DFT results

ordered SrHf0.75Zr0.25O3 [P-1] was studied in r²SCAN shifted to the HSE06 gap, where its photon energy at which the direct absorption coefficient reaches 1 μm⁻¹ equals 5.80 eV, its calculated absorption edge offset above E_g equals 0.14 eV, its photon energy at which the direct absorption coefficient reaches 10 μm⁻¹ equals 6.15 eV, its direct absorption coefficient at 589 nm equals 0.00 per μm and its ideal solar cell efficiency η (thickness L = 0.5 μm, direct absorption) equals 0.0 %.

C17H11ClO2 [P21] was studied in r²SCAN+rVV10 shifted to the HSE06 gap, where its photon energy at which the direct absorption coefficient reaches 1 μm⁻¹ equals 3.18 eV, its calculated absorption edge offset above E_g equals 0.07 eV, its photon energy at which the direct absorption coefficient reaches 10 μm⁻¹ equals 3.63 eV, its direct absorption coefficient at 589 nm equals 0.00 per μm and its ideal solar cell efficiency η (thickness L = 0.5 μm, direct absorption) equals 2.5 %.

Within r²SCAN+U shifted to the HSE06 gap, Cu2Fe2O13Sr2Y4 [C2/c] is found to have a photon energy at which the direct absorption coefficient reaches 1 μm⁻¹ of 3.01 eV, a calculated absorption edge offset above E_g of 0.08 eV, a photon energy at which the direct absorption coefficient reaches 10 μm⁻¹ of 3.28 eV, a direct absorption coefficient at 589 nm of 0.00 per μm and an ideal solar cell efficiency η (thickness L = 0.5 μm, direct absorption) of 4.3 %.

Within r²SCAN shifted to the HSE06 gap, O9Rb6Te2 [C2/c] is found to have a photon energy at which the direct absorption coefficient reaches 1 μm⁻¹ of 3.54 eV, a calculated absorption edge offset above E_g of 0.77 eV, a photon energy at which the direct absorption coefficient reaches 10 μm⁻¹ of 5.55 eV, a direct absorption coefficient at 589 nm of 0.00 per μm and an ideal solar cell efficiency η (thickness L = 0.5 μm, direct absorption) of 1.1 %.

Br6MgNaU [P-31c] was studied in r²SCAN+U shifted to the HSE06 gap, where its photon energy at which the direct absorption coefficient reaches 1 μm⁻¹ equals 3.03 eV, its calculated absorption edge offset above E_g equals 0.00 eV, its photon energy at which the direct absorption coefficient reaches 10 μm⁻¹ equals 3.37 eV, its direct absorption coefficient at 589 nm equals 0.00 per μm and its ideal solar cell efficiency η (thickness L = 0.5 μm, direct absorption) equals 3.9 %.

Within r²SCAN shifted to the HSE06 gap, ordered Ba0.375Sr0.625TiO3 [P4/mmm] is found to have a photon energy at which the direct absorption coefficient reaches 1 μm⁻¹ of 3.57 eV, a calculated absorption edge offset above E_g of 0.28 eV, a photon energy at which the direct absorption coefficient reaches 10 μm⁻¹ of 3.95 eV, a direct absorption coefficient at 589 nm of 0.00 per μm and an ideal solar cell efficiency η (thickness L = 0.5 μm, direct absorption) of 0.9 %.

C5H7CdCl2N3O3 [P-1] was studied in r²SCAN+rVV10 shifted to the HSE06 gap, where its photon energy at which the direct absorption coefficient reaches 1 μm⁻¹ equals 3.25 eV, its calculated absorption edge offset above E_g equals 0.02 eV, its photon energy at which the direct absorption coefficient reaches 10 μm⁻¹ equals 3.28 eV, its direct absorption coefficient at 589 nm equals 0.00 per μm and its ideal solar cell efficiency η (thickness L = 0.5 μm, direct absorption) equals 2.5 %.

Within r²SCAN+U shifted to the HSE06 gap, O32VZr15 [P1] is found to have a photon energy at which the direct absorption coefficient reaches 1 μm⁻¹ of 3.37 eV, a calculated absorption edge offset above E_g of 0.04 eV, a photon energy at which the direct absorption coefficient reaches 10 μm⁻¹ of 6.20 eV, a direct absorption coefficient at 589 nm of 0.00 per μm and an ideal solar cell efficiency η (thickness L = 0.5 μm, direct absorption) of 0.6 %.

Within r²SCAN+U shifted to the HSE06 gap, Al3CrO8Zn2 [R-3m] is found to have a photon energy at which the direct absorption coefficient reaches 1 μm⁻¹ of 5.89 eV, a calculated absorption edge offset above E_g of 0.59 eV, a photon energy at which the direct absorption coefficient reaches 10 μm⁻¹ of 6.53 eV, a direct absorption coefficient at 589 nm of 0.00 per μm and an ideal solar cell efficiency η (thickness L = 0.5 μm, direct absorption) of 0.0 %.

NaYZnCl6 [P-31c] was studied in r²SCAN+rVV10 shifted to the HSE06 gap, where its photon energy at which the direct absorption coefficient reaches 1 μm⁻¹ equals 6.07 eV, its calculated absorption edge offset above E_g equals 0.11 eV, its photon energy at which the direct absorption coefficient reaches 10 μm⁻¹ equals 6.21 eV, its direct absorption coefficient at 589 nm equals 0.00 per μm and its ideal solar cell efficiency η (thickness L = 0.5 μm, direct absorption) equals 0.0 %.

Cl6InRbSr [P-31c] was studied in r²SCAN+rVV10 shifted to the HSE06 gap, where its photon energy at which the direct absorption coefficient reaches 1 μm⁻¹ equals 5.50 eV, its calculated absorption edge offset above E_g equals 0.16 eV, its photon energy at which the direct absorption coefficient reaches 10 μm⁻¹ equals 5.74 eV, its direct absorption coefficient at 589 nm equals 0.00 per μm and its ideal solar cell efficiency η (thickness L = 0.5 μm, direct absorption) equals 0.0 %.

Within r²SCAN shifted to the HSE06 gap, Ag3F3O3W [R3] is found to have a photon energy at which the direct absorption coefficient reaches 1 μm⁻¹ of 3.82 eV, a calculated absorption edge offset above E_g of 0.62 eV, a photon energy at which the direct absorption coefficient reaches 10 μm⁻¹ of 4.46 eV, a direct absorption coefficient at 589 nm of 0.00 per μm and an ideal solar cell efficiency η (thickness L = 0.5 μm, direct absorption) of 0.3 %.

FeIn2AlO6 [R3] was studied in r²SCAN+U shifted to the HSE06 gap, where its photon energy at which the direct absorption coefficient reaches 1 μm⁻¹ equals 3.93 eV, its calculated absorption edge offset above E_g equals 0.12 eV, its photon energy at which the direct absorption coefficient reaches 10 μm⁻¹ equals 4.40 eV, its direct absorption coefficient at 589 nm equals 0.00 per μm and its ideal solar cell efficiency η (thickness L = 0.5 μm, direct absorption) equals 0.1 %.

CdNi2O6Te [R3] was studied in r²SCAN+U shifted to the HSE06 gap, where its photon energy at which the direct absorption coefficient reaches 1 μm⁻¹ equals 3.58 eV, its calculated absorption edge offset above E_g equals 0.68 eV, its photon energy at which the direct absorption coefficient reaches 10 μm⁻¹ equals 4.42 eV, its direct absorption coefficient at 589 nm equals 0.00 per μm and its ideal solar cell efficiency η (thickness L = 0.5 μm, direct absorption) equals 1.7 %.

Within r²SCAN+rVV10 shifted to the HSE06 gap, C10H15N3O4 [Pc] is found to have a photon energy at which the direct absorption coefficient reaches 1 μm⁻¹ of 2.83 eV, a calculated absorption edge offset above E_g of 0.22 eV, a photon energy at which the direct absorption coefficient reaches 10 μm⁻¹ of 2.83 eV, a direct absorption coefficient at 589 nm of 0.00 per μm and an ideal solar cell efficiency η (thickness L = 0.5 μm, direct absorption) of 4.8 %.

Hf2N2O [C2/m] was studied in r²SCAN shifted to the HSE06 gap, where its photon energy at which the direct absorption coefficient reaches 1 μm⁻¹ equals 3.40 eV, its calculated absorption edge offset above E_g equals 0.29 eV, its photon energy at which the direct absorption coefficient reaches 10 μm⁻¹ equals 4.09 eV, its direct absorption coefficient at 589 nm equals 0.00 per μm and its ideal solar cell efficiency η (thickness L = 0.5 μm, direct absorption) equals 1.5 %.

CsF4 [P21/c] was studied in r²SCAN shifted to the HSE06 gap, where its photon energy at which the direct absorption coefficient reaches 1 μm⁻¹ equals 4.13 eV, its calculated absorption edge offset above E_g equals 0.01 eV, its photon energy at which the direct absorption coefficient reaches 10 μm⁻¹ equals 4.18 eV, its direct absorption coefficient at 589 nm equals 0.00 per μm and its ideal solar cell efficiency η (thickness L = 0.5 μm, direct absorption) equals 0.0 %.

C10H12CuN6S2 [P21/c] was studied in r²SCAN+rVV10 shifted to the HSE06 gap, where its photon energy at which the direct absorption coefficient reaches 1 μm⁻¹ equals 3.80 eV, its calculated absorption edge offset above E_g equals 0.42 eV, its photon energy at which the direct absorption coefficient reaches 10 μm⁻¹ equals 3.87 eV, its direct absorption coefficient at 589 nm equals 0.00 per μm and its ideal solar cell efficiency η (thickness L = 0.5 μm, direct absorption) equals 0.6 %.

Within r²SCAN+U shifted to the HSE06 gap, orthorhombic CrO3Tb (remark: 4f levels left out) is found to have a photon energy at which the direct absorption coefficient reaches 1 μm⁻¹ of 4.67 eV, a calculated absorption edge offset above E_g of 0.26 eV, a photon energy at which the direct absorption coefficient reaches 10 μm⁻¹ of 5.26 eV, a direct absorption coefficient at 589 nm of 0.00 per μm and an ideal solar cell efficiency η (thickness L = 0.5 μm, direct absorption) of 0.0 %.

Within r²SCAN shifted to the HSE06 gap, AtCsO6Sr2 [R3] is found to have a photon energy at which the direct absorption coefficient reaches 1 μm⁻¹ of 3.16 eV, a calculated absorption edge offset above E_g of 0.32 eV, a photon energy at which the direct absorption coefficient reaches 10 μm⁻¹ of 3.33 eV, a direct absorption coefficient at 589 nm of 0.00 per μm and an ideal solar cell efficiency η (thickness L = 0.5 μm, direct absorption) of 2.9 %.

Br4CsGa [Pnma] was studied in r²SCAN+rVV10 shifted to the HSE06 gap, where its photon energy at which the direct absorption coefficient reaches 1 μm⁻¹ equals 4.85 eV, its calculated absorption edge offset above E_g equals 0.11 eV, its photon energy at which the direct absorption coefficient reaches 10 μm⁻¹ equals 5.31 eV, its direct absorption coefficient at 589 nm equals 0.00 per μm and its ideal solar cell efficiency η (thickness L = 0.5 μm, direct absorption) equals 0.0 %.

Ac2PbS4 [I-42d] was studied in r²SCAN shifted to the HSE06 gap+SOC, where its photon energy at which the direct absorption coefficient reaches 1 μm⁻¹ equals 2.85 eV, its calculated absorption edge offset above E_g equals 0.25 eV, its photon energy at which the direct absorption coefficient reaches 10 μm⁻¹ equals 3.08 eV, its direct absorption coefficient at 589 nm equals 0.00 per μm and its ideal solar cell efficiency η (thickness L = 0.5 μm, direct absorption) equals 6.1 %.

KCaLaH6 [P-6] was studied in r²SCAN shifted to the HSE06 gap, where its photon energy at which the direct absorption coefficient reaches 1 μm⁻¹ equals 4.35 eV, its calculated absorption edge offset above E_g equals 0.26 eV, its photon energy at which the direct absorption coefficient reaches 10 μm⁻¹ equals 4.38 eV, its direct absorption coefficient at 589 nm equals 0.00 per μm and its ideal solar cell efficiency η (thickness L = 0.5 μm, direct absorption) equals 0.0 %.

Within r²SCAN+rVV10 shifted to the HSE06 gap, C4H9Br2NO2Pb2 [P-1] is found to have a photon energy at which the direct absorption coefficient reaches 1 μm⁻¹ of 4.24 eV, a calculated absorption edge offset above E_g of 0.23 eV, a photon energy at which the direct absorption coefficient reaches 10 μm⁻¹ of 4.37 eV, a direct absorption coefficient at 589 nm of 0.00 per μm and an ideal solar cell efficiency η (thickness L = 0.5 μm, direct absorption) of 0.0 %.